DFT results

crystal; space group; system; functional; remark; result
BiAlO3; R-3c; -; r²SCAN; -; volume per atom 11 A^3/atom
W2AlC; Cm; -; GGA-PBEsol; -; volume per atom 13 A^3/atom
ScYPt2; Amm2; -; WC; -; "mean density of states in a window of roughly ±0.2 eV centred on EF 0.736 states/eV per atom; average vF 4.112 10⁵ m/s"
hexagonal ZnPbSSe; #187; -; HSE06; -; calculated Eg 0.6 eV
trigonal Ti3PtS3Se5; #156; -; LDA; doubtful: it includes the strain energy of another functional's geometry; E_form -1.1 eV per atom
trigonal InGa5P3Sb3; #156; using the InAl5P3Sb3 cell parameters; r²SCAN; -; "average distance from each atom to its closest neighbor 2.485 Å; mean distance between the gallium site and the 4 closest atoms 2.534 Å"
SnCl2; P21/m; -; r²SCAN; -; static k value 30
VH; Cccm; -; r2SCAN-L; -; "mean density of states in a window of roughly ±0.2 eV centred on EF 0.329 states/eV per atom; average vF 4.187 10⁵ m/s"